DFT results

When CaZnTeS (space group P3m1) is calculated with HSE06, the calculated band gap is 2.5 eV.

When the (112) surface of ZrW7 (space group P4/mmm) is calculated with r²SCAN+rVV10, the surface energy σ is 3.5 J/m^2.

We ran r²SCAN+rVV10 on KHgCl3 (space group Pnma) and found that its net spin moment is 0.0 Bohr magnetons per atom.

We ran G₀W₀@r²SCAN on Sr5Ge3 (space group I4/mcm) and found that its G0W0 electron lifetime at 2 eV is 6.4 fs, its inelastic mean free path of electrons at 2 eV from one-shot GW is 1.3 nm, its inelastic mean free path of electrons at 5 eV from one-shot GW is 0.4 nm, its hot-hole lifetime at 2 eV (G0W0) is 2.3 fs and its hole λ_inel (2 eV, G₀W₀) is 0.6 nm.